Calculations on the initial uptake of Mo(CO)6 with no inhibitor on Cu$_2$O(100) model of Cu native oxide with 5.6 bridging OH nm⁻² compared with amorphous SiO$_2$ with 4.1 OH nm⁻² (precursor partial pressure 10 Pa) with transition-state theory on HSE06-D3(BJ)//r²SCAN+rVV10 (no better than guessing on published processes) (remark: r2SCAN+rVV10 missed its lab check on sticking probabilities; first steps on ideal surfaces, not a film's selectivity; one patch of a glass that a learned potential made; the slab has a lower form; this approach missed its lab check on selectivity) yield a log10 of the uptake rate on oxidised Cu over that on SiO$_2$ at 150 °C of -3.9, a log10 of the uptake rate on oxidised Cu over that on SiO$_2$ at 250 °C of -3.2 and a log10 of the uptake rate on oxidised Cu over that on SiO$_2$ at 350 °C of -2.8.